Calculated properties

1. (110)-oriented tetragonal Al5 Cu1 Ir1 Ni3 surface in P4mm, 8.2 Å film: HSE06 density of states within about 0.2 eV of the Fermi level 0.349 states/eV per atom
2. (010)-oriented monoclinic Sb5 Sc6 Se1 surface in C2/m, 12.2 Å film: PBEsol density of states within about 0.2 eV of the Fermi level 0.469 states/eV per atom
3. (11-20)-oriented hexagonal Au1 In1 Zr1 surface in P63/mmc, 9.6 Å film: BLYP density of states within about 0.2 eV of the Fermi level 0.654 states/eV per atom
4. (100)-oriented tetragonal Ca1 Ga1 Rh2 Si1 surface in I4mm, 6.2 Å film: r²SCAN density of states within about 0.2 eV of the Fermi level 0.640 states/eV per atom
5. Nb2IrPdSi2 in Pmc21, (010) surface, 22.0 Å film: HSE06 density of states within about 0.2 eV of the Fermi level 0.457 states/eV per atom
6. cubic Fe2 Ge1 Mn1 in Fm-3m: r2SCAN+SOC density of states within about 0.2 eV of the Fermi level 0.907 states/eV per atom, largest spin moment on one atom 2.283 μB, largest orbital moment on one atom, in size 0.054 μB
7. (110)-oriented cubic Co2 Si1 Ti1 surface in Fm-3m, 4.0 Å film: r²SCAN density of states within about 0.2 eV of the Fermi level 0.653 states/eV per atom, spin polarisation near the Fermi level 13.26 %, largest spin moment on one atom 0.795 μB
8. tetragonal Ir1 Mg5 Pd4 in P4/mmm: HSE06 density of states within about 0.2 eV of the Fermi level 0.237 states/eV per atom
9. (101)-oriented tetragonal Co2 Hf3 Rh1 surface in P4/mmm, 11.9 Å film: r²SCAN density of states within about 0.2 eV of the Fermi level 0.492 states/eV per atom, spin polarisation near the Fermi level 40.77 %, largest spin moment on one atom 1.523 μB
10. (010)-oriented monoclinic C4 Mo1 Ti3 surface in C2/m, 6.1 Å film: HSE06 density of states within about 0.2 eV of the Fermi level 0.334 states/eV per atom
11. (010)-oriented orthorhombic La3 Ni2 Si3 surface in Cmcm, 10.9 Å film: PBEsol density of states within about 0.2 eV of the Fermi level 0.656 states/eV per atom
12. monoclinic C1 Ga2 Mn2 Sc2 in C2/m: HSE06 density of states within about 0.2 eV of the Fermi level 0.223 states/eV per atom
13. Ag1 Ba1 Sb1, thin film exposing the (100) face, about 7 Å thick (on the ordered crystal's own axes), with Au for the outermost Ag: r²SCAN density of states within about 0.2 eV of the Fermi level 0.520 states/eV per atom
14. (001)-oriented tetragonal Nb1 Ni4 P2 surface in P42/mnm, 8.8 Å film: LDA density of states within about 0.2 eV of the Fermi level 0.785 states/eV per atom
15. Mo1 Ta4, thin film exposing the (100) face, about 11 Å thick ({210} on the underlying cubic axes), with Ni for the outermost Ta: r²SCAN density of states within about 0.2 eV of the Fermi level 0.975 states/eV per atom
16. orthorhombic Ca3 Cu1 Rh1 in Pmmn: r²SCAN (remark: doubtful) density of states within about 0.2 eV of the Fermi level 0.506 states/eV per atom